Simulation summary

We ran r2SCAN on an O atom (bonded to 1 Ga and 3 Zn at 1.87 to 2.03 Å) in a-GaZnO (Ga:Zn = 1:5) (defect-free, quenched sample 1) (remark: such values missed their lab check; a learned potential made the glass; the sign means little, as η is near 1) and found that its quadrupole coupling C_Q of ¹⁷O is 2.51 MHz and its field-gradient asymmetry η is 0.97.
We ran r2SCAN on an O atom (bonded to 2 In and 1 Ga; 2.81 Å from the defect) at an O vacancy (charge 0; the missing O was bonded to 4 In; nearest metals In at 1.7 Å, In at 2.1 Å, In at 2.2 Å, In at 2.4 Å and Ga at 3.4 Å) in amorphous In-Ga-Zn oxide (In:Ga:Zn = 3:1:2) (remark: such values missed their lab check; a learned potential made the glass; includes a lasting rearrangement of the glass) and found that its quadrupole coupling C_Q of ¹⁷O is 4.18 MHz and its field-gradient asymmetry η is 0.67.
When an O atom (neighbours In at 2.15 Å (which has 5 O), In at 2.17 Å (4 O), In at 2.24 Å (5 O), In at 2.43 Å (7 O); 2.84 Å from the defect) at an O vacancy holding two H (charge 0; as two H on metals; the missing O was bonded to 3 In; nearest metals In at 2.0 Å, In at 2.2 Å, In at 2.5 Å, Zn at 2.6 Å and In at 3.6 Å) in amorphous In-Ga-Zn oxide (In:Ga:Zn = 3:1:1) is calculated with HSE06 on r2SCAN geometries (remark: such values missed their lab check; a learned potential made the glass; the sign means little, as η is near 1), the quadrupole coupling C_Q of ¹⁷O is 3.40 MHz and the field-gradient asymmetry η is 0.87.
We ran r2SCAN on an O atom (bonded to 2 Ga and 1 Zn; 3.85 Å from the defect) at an O vacancy holding one H (charge -1; as H on metal; the missing O was bonded to 1 In, 1 Ga and 1 Zn; nearest metals Zn at 1.8 Å, In at 2.4 Å, Ga at 2.8 Å, In at 2.9 Å and Zn at 3.0 Å) in a-InGaZnO4 (low density, 5.53 g/cc) (remark: such values missed their lab check; a learned potential made the glass; metals trap two of the electrons, and in HSE06 such forms are almost never as stable as charge +1; includes a lasting rearrangement of the glass) and found that its quadrupole coupling C_Q of ¹⁷O is 5.32 MHz and its field-gradient asymmetry η is 0.56.
When an O atom (bonded to 2 In and 2 Zn at 1.93 to 2.37 Å) in a-In–Ga–Zn–O with cation ratio In:Ga:Zn = 4:1:1 (defect-free, quenched sample 1) is calculated with LAK on r2SCAN geometries (remark: such values missed their lab check; a learned potential made the glass), the quadrupole coupling C_Q of ¹⁷O is -1.44 MHz.
When an O atom (bonded to 1 In and 2 Ga; 2.88 Å from the defect) at an O vacancy (charge +2; the missing O was bonded to 1 In, 1 Ga and 1 Zn; nearest metals Zn at 1.7 Å, Ga at 2.0 Å, In at 2.3 Å, Ga at 2.6 Å and Ga at 2.8 Å) in amorphous In-Ga-Zn oxide (In:Ga:Zn = 1:3:2) is calculated with LAK on r2SCAN geometries (remark: such values missed their lab check; a learned potential made the glass), the quadrupole coupling C_Q of ¹⁷O is 4.10 MHz.
We ran LAK on r2SCAN geometries on an O atom (bonded to 3 Ga; 2.94 Å from the defect) at an O vacancy (charge 0; the missing O was bonded to 3 Ga; nearest metals Ga at 1.3 Å, Ga at 1.7 Å, Ga at 3.0 Å, Ga at 3.2 Å and Ga at 3.3 Å) in am-Ga2O3 (remark: such values missed their lab check; a learned potential made the glass; includes a lasting rearrangement of the glass) and found that its quadrupole coupling C_Q of ¹⁷O is 4.93 MHz.
We ran LAK on r2SCAN geometries on an O atom (bonded to 2 Ga and 1 Zn; to 1 Ga and 2 Zn without the defect; 3.75 Å from the defect) at interstitial H (charge +1; as a hydroxyl; nearest metals Ga at 2.4 Å, Ga at 2.6 Å, Ga at 2.6 Å, Ga at 2.8 Å and Ga at 3.4 Å) in a-GaZnO (Ga:Zn = 5:1) (remark: such values missed their lab check; a learned potential made the glass; includes a lasting rearrangement of the glass) and found that its quadrupole coupling C_Q of ¹⁷O is 3.38 MHz.
We ran HSE06 on r2SCAN geometries on an O atom (bonded to 2 In and 2 Zn at 1.94 to 2.16 Å) in amorphous In-Ga-Zn oxide (In:Ga:Zn = 5:1:6) (defect-free, quenched sample 2) (remark: such values missed their lab check; a learned potential made the glass) and found that its quadrupole coupling C_Q of ¹⁷O is -1.62 MHz.
When an O atom (bonded to 2 In and 1 Ga; 2.63 Å from the defect) at an O vacancy holding one H (charge -1; as H on metal; the missing O was bonded to 2 In, 1 Ga and 1 Zn; nearest metals In at 1.5 Å, In at 1.8 Å, In at 2.6 Å, In at 2.8 Å and Ga at 3.4 Å) in a-In–Ga–Zn–O with cation ratio In:Ga:Zn = 2:3:1 is calculated with HSE06 on r2SCAN geometries (remark: such values missed their lab check; a learned potential made the glass; metals trap two of the electrons, and in HSE06 such forms are almost never as stable as charge +1), the quadrupole coupling C_Q of ¹⁷O is 4.28 MHz.
When an O atom (neighbours In at 2.08 Å (which has 5 O), In at 2.21 Å (6 O), In at 2.28 Å (6 O), In at 2.61 Å (5 O); 3.07 Å from the defect) at an O vacancy holding one H (charge +1; as H on metal; the missing O was bonded to 3 In; nearest metals In at 2.1 Å, In at 2.3 Å, In at 2.5 Å, In at 3.1 Å and In at 3.2 Å) in amorphous In-Zn oxide (In:Zn = 5:1) is calculated with r2SCAN (remark: such values missed their lab check; a learned potential made the glass), the quadrupole coupling C_Q of ¹⁷O is -1.73 MHz and the field-gradient asymmetry η is 0.64.
When an O atom (bonded to 3 In and 1 Zn; 2.74 Å from the defect) at an O vacancy holding two H (charge 0; as two H on metals; the missing O was bonded to 1 In and 3 Zn; nearest metals Zn at 2.1 Å, Zn at 2.1 Å, Zn at 2.3 Å, In at 2.3 Å and Zn at 3.2 Å) in a-InZnO (In:Zn = 1:3) is calculated with LAK on r2SCAN geometries (remark: such values missed their lab check; a learned potential made the glass), the quadrupole coupling C_Q of ¹⁷O is 2.40 MHz.